underdense amorphous InGaZnO4 of density 5.24 g/cm³, Zn atom (bonded to 5 O; 2.59 Å from the defect) at interstitial H (charge -1; as a hydroxyl; nearest metals Zn at 2.3 Å, Zn at 2.6 Å, In at 2.9 Å, In at 3.0 Å and In at 3.3 Å) by HSE06 on r²SCAN geometries (remark: such values missed their lab check; a learned potential made the glass; metals trap two of the electrons, and in HSE06 such forms are almost never as stable as charge +1) → ⁶⁷Zn quadrupolar coupling constant C_Q -15.0 MHz